DFT results

crystal, case, theory, remark, jump length across the barrier [Å], max net atomic shift over the hop (glass atoms only) [Å], single-jump Ea from the less stable side (coarser settings) [eV], "barrier height of that single hop above the lower of its two minima, at coarser numerical settings [eV]"
densified amorphous SiO2, "one Ar atom, at one cell's bottleneck, in a ring of 7 Si and 7 O atoms, centred 1.83 Å from the nearest atom of the undisturbed glass, closest contact Ar to O 2.43 Å", r2SCAN+rVV10, the glass is a bond-switching model, 5.3, 0.4, 2.04, 2.55
Si40O40N18C10H14 model of amorphous SiOCN with 11 at.% hydrogen, "one HCl molecule, at one cell's bottleneck, in a ring of 8 Si, 1 C, 2 N and 5 O atoms, centred 2.19 Å from the nearest atom of the undisturbed glass, closest contact H to H 2.09 Å", r2SCAN+rVV10, "the glass is a bond-switching model; for the intact gas, which may also react with the glass", 4.9, 0.1, 0.85, 0.96